| Compound | Space group | Method | Bandwidth of hyperbolic dispersion [eV] | Interband ε_2 averaged over 800–2500 nm |
|---|---|---|---|---|
| Ca2RhPd | P4/mmm | r2SCAN | 0.00 | 31 |
| La3Ni2Ru | P4/mmm | r2SCAN | 0.00 | 40 |
| CuZnF6 | R-3 | r2SCAN | 0.00 | 3.1 |
| Sc5NiPd4 | P4/mmm | r2SCAN | 0.00 | 11 |
| MnAl | I41/amd | r2SCAN | 0.00 | 29 |
| Zr4CoAl | I422 | r2SCAN | 0.00 | 58 |
| Ir2Zn5 | C2/c | r2SCAN | 0.00 | 37 |
| Sc5RhGa4 | P4/mmm | r2SCAN | 0.00 | 32 |
| Ni4AuAl5 | P4/mmm | r2SCAN | 0.00 | 8.4 |
| Na2Ag3Zn | R-3m | r2SCAN | 0.00 | 63 |
| SmAsSe | P4/nmm | r2SCAN | 1.85 | 10 |
| Y6GaSe3S2 | C2/m | r2SCAN | 0.00 | 9.3 |
| Sr4Rh9Ga5 | R-3m | r2SCAN | 0.00 | 43 |
| Ba2PdPt3Bi4 | P-4m2 | r2SCAN+rVV10 | 0.00 | 29 |
| Hf2ZrSb | Cmcm | r2SCAN | 0.23 | 27 |
| KHg2 | Imma | r2SCAN | 0.01 | 9.7 |
| SrLa5Al3 | P63/mcm | r2SCAN | 0.00 | 37 |
| MgBi2 | P4/nmm | r2SCAN+rVV10 | 1.49 | 56 |
| BaMg2Ga4Al | R-3m | r2SCAN | 0.00 | 62 |
| Mg5IrAg | P4/mmm | r2SCAN | 0.00 | 33 |
| MgIn12Bi3 | P4/mmm | r2SCAN | 0.00 | 100 |
| Ca2Au5Si2 | P4/mmm | r2SCAN | 0.00 | 32 |
| AgZn4Ga5 | C2/m | r2SCAN | 0.00 | 85 |
| Ca3Cu2Au4 | C2/m | r2SCAN | 0.00 | 22 |